{"formula": "chalcopyrite-type ZnGeP2", "case": "Te_P defect, 1-in-16 replacement", "xc": "HSE06 hybrid DFT", "remark": "doubtful: the cell isn't fully relaxed", "computed largest gap near E_F [eV]": 1.686, "computed occupied-unoccupied gap [eV]": 0.000, "measured": "undoped ZnGeP2 (chalcopyrite, I-42d): band gap 2.2 eV (298 K)"}